Computed values

compound, case, theory, remark, in-plane lattice constant [Å]
an α-In2Se3-type monolayer of Ga2SeTe2 (Te-Ga-Se-Ga-Te from the bottom), "relaxed from a polar start, fourfold metal below and sixfold above", r2SCAN+rVV10, the polar form has no barrier to reversal; another form is lower than the polar one, 4.029